Calculated properties

formula, case, theory, remark, result
the reaction Co(iPr-amd)2* → Co(CH3CH(CH3)NC(CH2)NCH(CH3)CH3)(iPr-amd)* + H* on Si-terminated CoSi2(111) precovered with 4.0 CH3 per nm², "1.49 nm² cell, iPr-amd: N,N'-diisopropylacetamidinate", rev-vdW-DF2, this method missed its lab check on clean surfaces' barriers, activation barrier from the adsorbed reactant 1.37 eV; energy of the transition state relative to the gas-phase reactant 0.06 eV
MoCl₅* dissociation to MoCl₄* + Cl* on CH₃/Mo(321) with 7.2 CH₃ species/nm², A = 1.11 nm², r2SCAN+rVV10//rev-vdW-DF2, "the same calculation in rev-vdW-DF2 missed its lab check on clean surfaces' barriers; the layer rearranges into a higher form than its reference, and a lower one may exist; the search may have missed a lower arrangement of the layer", activation barrier from the adsorbed reactant 0.40 eV; energy of the transition state relative to the gas-phase reactant -2.75 eV
reaction Al(N(CH3)2)2I* → Al(N(CH3)2)I* + N(CH3)2* on Al/Cu-terminated η2-CuAl(001) (axes b < c < a), -, r2SCAN+rVV10//rev-vdW-DF2, "the same calculation in rev-vdW-DF2 missed its lab check; the barrier may be too low, as DFT didn't follow the whole path", activation barrier from the adsorbed reactant 1.11 eV; energy of the transition state relative to the gas-phase reactant -2.29 eV
dissociation step *CCHCHCO → *CHCHC + *CO on the (100) facet of Ir, -, r2SCAN+rVV10//rev-vdW-DF2, the same calculation in rev-vdW-DF2 missed its lab check, activation barrier from the adsorbed reactant 0.75 eV
reaction Ru(CH2CHCHCH2)(PhEt)* → Ru(PhEt)* + CH2CHCHCH2* on Ru(0001) precovered with 0.6 PhEt per nm², "1.59 nm² cell, PhEt: ethylbenzene", optB88-vdW//rev-vdW-DF2, "the same calculation in rev-vdW-DF2 missed its lab check on clean surfaces' barriers; a bond is so stretched that an adsorbate may be little more than its pieces; the barrier may be far too high, as the path may not begin at the reactant's lowest pose; DFT didn't follow the whole path", activation barrier from the adsorbed reactant 0.81 eV
SiHSiH(a) → 2 SiH(a) over Rh(100), -, RPBE//rev-vdW-DF2, an adsorbate has partly split, activation barrier from the adsorbed reactant 1.16 eV
reaction Al(N(CH3)2)3* → Al(N(CH3)2)2* + N(CH3)2* on Al-terminated RuAl(100) precovered with 1.9 tmm per nm², "1.61 nm² cell, tmm: trimethylenemethane", rev-vdW-DF2, this method missed its lab check on clean surfaces' barriers, "activation barrier from the adsorbed reactant 0.70 eV; energy of the transition state relative to the gas-phase reactant -1.60 eV; energy of the transition state less that on the clean surface, both relative to the gas 0.56 eV"
SiFCH₃* → CH₃* + SiF* on the Ni/Si-terminated NiSi(010) surface (b < a < c), -, rev-vdW-DF2, this method missed its lab check, activation barrier from the adsorbed reactant 0.56 eV
the reaction CH3C(CH2)NH2* → CH2C(CH2)NH2* + H* on Al-terminated NiAl(100), -, rev-vdW-DF2, this method missed its lab check; a much lower path may exist, activation barrier from the adsorbed reactant 1.31 eV; energy of the transition state relative to the gas-phase reactant -1.26 eV
SiHCl₂–Cl bond-breaking step SiHCl₃* → SiHCl₂* + Cl* on Si-terminated Mo₃Si(110) with 3.7 PF₃ nm⁻² preadsorbed, A = 1.35 nm², rev-vdW-DF2, "this method missed its lab check on clean surfaces' barriers; a lower path, on which other bonds change too, may exist", activation barrier from the adsorbed reactant 0.66 eV; reverse activation barrier from the separately adsorbed products 1.10 eV
reaction Al(acac)(CH3)* → Al(CH3)* + acac* on Al/Cu-terminated θ-CuAl2(101), acac: acetylacetonate, rev-vdW-DF2, this method missed its lab check; a much lower path may exist; DFT didn't follow the whole path, activation barrier from the adsorbed reactant 1.41 eV
reaction TiCp2* → Ti(cyclo[CCHCHCHCH])(Cp)* + H* on Si-terminated C49-TiSi2(021) (axes a < c < b), -, RPBE//rev-vdW-DF2, the surface itself rearranges, activation barrier from the adsorbed reactant 0.35 eV
"cleavage of fluorine from surface-bound AlF₂I, with AlFI and F both staying adsorbed, on Ni₂Al₃(101̄1) terminated by aluminum", -, rev-vdW-DF2, this method missed its lab check, activation barrier from the adsorbed reactant 0.63 eV; energy of the transition state relative to the gas-phase reactant -2.07 eV
cyclo[CCHCHCHCH]* → cyclo[CCCHCHCH]* + H* on Si/Ti-terminated Ti₅Si₃(0001), -, rev-vdW-DF2, this method missed its lab check; the program warned about an electronic state, activation barrier from the adsorbed reactant 0.30 eV